DFT results

At the r2SCAN meta-GGA level, Mg2CoH5 (I4mm) shows an in-plane electron effective mass m*ab of 0.82 m_e and an effective mass of electrons along the crystallographic c axis of 0.43 m_e. At the r2SCAN meta-GGA level, Sr3GeO5 (P4/ncc) shows a conduction-band effective mass of 0.42 m_e. According to r2SCAN meta-GGA, PtCu2Au (P4/mmm, no. 123) has a real part of the relative permittivity at 633 nm of -8.6 and an optical dielectric constant (imaginary part, 633 nm) of 18. At the r2SCAN meta-GGA level, L12 LuPt3 shows a Lu 5d partial density of states at the Fermi level per eV per Lu atom of 0.23, a Lu 4f partial density of states at the Fermi level per eV per Lu atom of 0.003 and a Pt 5d partial density of states at the Fermi level per eV per Pt atom of 0.79. According to r2SCAN+rVV10, Mn3RhTe8 (R-3m, no. 166) has a N(EF) including spin-orbit coupling of 0.36 per eV per atom. According to r2SCAN meta-GGA, TlEuMo2O8 (P4/nnc, no. 126) has a conduction-band effective mass of 5.40 m_e. At the r2SCAN meta-GGA level, LaMgSn (Pnma, no. 62) shows a minimum magnesium–tin bond distance d_min of 2.92 Å and a minimum lanthanum–tin bond distance d_min of 3.37 Å. At the r2SCAN meta-GGA level, Ag2Zn3Al (C2/m) shows a heat of formation of 0.04 eV atom⁻¹.